Calculated properties

Crystal & System & Functional & Remark & Transition-state energy relative to that on the clean surface, both referenced to the gas phase [eV] \\
\hline
elementary step HCOOH* → COOH* + H* on EtCp-covered Ru(0001) (1.9 EtCp nm⁻²) & slab cell with a surface area of 1.59 nm² & r2SCAN+rVV10//rev-vdW-DF2 & the same calculation in rev-vdW-DF2 missed its lab check on clean surfaces' barriers; the clean surface's cell may differ in width & 0.19 \\
reaction Mo(C6H6)2* → Mo(cyclo[CCHCHCHCHCH])(C6H6)* + H* on Mo(110) precovered with 9.1 NH per nm² & slab cell with a surface area of 1.75 nm² & rev-vdW-DF2 & this method missed its lab check on clean surfaces' barriers; the barrier may be too high, as the path starts above the reactants' lowest state; the layer rearranges into a higher form than its reference, and a lower one may exist & 0.92 \\
reaction Mo(PF3)6* → Mo(PF3)5* + PF3* on Si-terminated tetragonal MoSi2(112) precovered with 15.7 Si per nm² & slab cell with a surface area of 1.65 nm² & RPBE//rev-vdW-DF2 & the surface itself rearranges; the layer rearranges into a lower form than its reference; the search may have missed a lower arrangement of the layer; the layer is metastable; the clean surface's cell may differ in width & -0.73 \\
the reaction NH3* → NH2* + H* on Ir(111) precovered with 1.9 acac per nm² & 1.61 nm² cell, acac: acetylacetonate & optB88-vdW//rev-vdW-DF2 & the same calculation in rev-vdW-DF2 missed its lab check on clean surfaces' barriers; the clean surface's cell may differ in width & -0.09 \\
reaction SiH2Cl2* → SiHCl2* + H* on Ni/Si-terminated NiSi(111) precovered with 1.9 acac per nm² & 1.54 nm² cell, acac: acetylacetonate & r2SCAN+rVV10//rev-vdW-DF2 & the same calculation in rev-vdW-DF2 missed its lab check on clean surfaces' barriers; it binds differently on the clean surface; the clean surface's cell may differ in width & -0.37 \\
reaction Cu(dmap)2* → Cu(CH3N(CH3)CH2C(CH3)O)(dmap)* + H* on Al-terminated θ-CuAl2(001) precovered with 3.8 CH3 per nm² & 1.83 nm² cell, dmap: 1-dimethylamino-2-propoxide & rev-vdW-DF2 & this method missed its lab check on clean surfaces' barriers; the barrier may be too high, as the path starts above the reactants' lowest state; the surface itself rearranges; the layer rearranges into a higher form than its reference, and a lower one may exist; the search may have missed a lower arrangement of the layer; it binds differently on the clean surface & 0.45 \\
elementary step H$_2$O* → OH* + H* on the Si-terminated (111) surface of CoSi$_2$ at a preadsorbed Si coverage of 16.1 nm⁻² & slab cell with a surface area of 1.12 nm² & r2SCAN+rVV10//rev-vdW-DF2 & the same calculation in rev-vdW-DF2 missed its lab check on clean surfaces' barriers; it binds differently on the clean surface & 0.02 \\
SiH$_2$Cl$_2$* → SiH$_2$Cl* + Cl* on Si-terminated C54-TiSi$_2$(111) (8.8 preadsorbed Si/nm²) & slab cell with a surface area of 1.36 nm² & r2SCAN+rVV10//rev-vdW-DF2 & the same calculation in rev-vdW-DF2 missed its lab check on clean surfaces' barriers; it binds differently on the clean surface; the clean surface's value is doubtful & 0.79 \\
the reaction Rh(cod)(Cp)* → Rh(Cp)* + cod* on Rh(111) precovered with 5.7 NH per nm² & 1.57 nm² cell, cod: 1,5-cyclooctadiene & r2SCAN+rVV10//rev-vdW-DF2 & the same calculation in rev-vdW-DF2 missed its lab check on clean surfaces' barriers; DFT didn't follow the whole path; the slab's lower magnetic state isn't used; it binds differently on the clean surface; the clean surface's value is doubtful & 1.27 \\
reaction Co(acac)2* → Co(acac)* + acac* on Al/Co-terminated CoAl(110) precovered with 5.0 CH3 per nm² & 1.6 nm² cell, acac: acetylacetonate & rev-vdW-DF2 & this method missed its lab check on clean surfaces' barriers; the layer rearranges into a higher form than its reference, and a lower one may exist; the clean surface's value is doubtful; getting through the layer probably has a higher barrier; only an estimate, as no saddle converged; it binds differently on the clean surface & 0.30 \\
reaction AlH3(N(CH3)3)* → AlH3* + N(CH3)3* on Al/Ni-terminated NiAl(110) precovered with 2.4 acac per nm² & 1.64 nm² cell, acac: acetylacetonate & rev-vdW-DF2 & this method missed its lab check on clean surfaces' barriers; the clean surface's cell may differ in width; the clean surface's value is doubtful & -0.18 \\
reaction CHC* → CH* + C* on Al/Sc-terminated Al3Sc(111) precovered with 13.8 N per nm² & slab cell with a surface area of 1.16 nm² & r2SCAN+rVV10//rev-vdW-DF2 & the same calculation in rev-vdW-DF2 missed its lab check on clean surfaces' barriers; the layer has a lower arrangement that the search missed; the barrier may be too high, as the path starts above the reactants' lowest state; the surface itself rearranges; counts from the reactant's rearranged layer; the top may be too high, as its layer is in a higher form than the reactant's; the layer is metastable & 1.71 \\
reaction NbCp(CO)4* → Nb(cyclo[CCHCHCHCH])(CO)4* + H* on Si-terminated NbSi2(10-12) precovered with 15.6 Nb per nm² & slab cell with a surface area of 2.05 nm² & r2SCAN+rVV10//rev-vdW-DF2 & the same calculation in rev-vdW-DF2 missed its lab check on clean surfaces' barriers; the barrier may be too high, as the path starts above the reactants' lowest state; the clean surface was searched harder than the layer; the clean surface's value is doubtful & -6.82 \\
dissociation step Co(CO)(NO)(ad) → Co(NO)(ad) + CO(ad) on Co/Si-terminated CoSi(100) precovered with 15.4 × 10¹⁴ Si atoms/cm² & slab cell with a surface area of 1.17 nm² & RPBE//rev-vdW-DF2 & the clean surface was searched harder than the layer & 0.88 \\